Simulation summary

Crystal	Space group	System	Theory	Upper cut-off frequency enclosing 50% of the integrated spectral thermal conductivity κ(ω) [cm^-1]	Upper cut-off frequency enclosing 90% of the integrated spectral thermal conductivity κ(ω) [cm^-1]
BaCa2V2O8	R-3, No. 148	300 K	r²SCAN	61	382
Sr5CaO6	C2/m	at 300 K	r²SCAN	53	137
tavorite lithium nickel fluorosulfate	-	300 K	r²SCAN+U	64	184
mercury tungstate (HgWO4)	C2/c, No. 15	300 K	r²SCAN	42	272
SrLaMgTaO6	Pc, No. 7	300 K	r²SCAN	51	193
Ca6HfS8	Fm-3m, No. 225	300 K	r²SCAN	60	181
CaSnIrO6	P-31c	at 300 K	r²SCAN	67	140
M-fergusonite terbium niobate	-	300 K	r²SCAN	68	288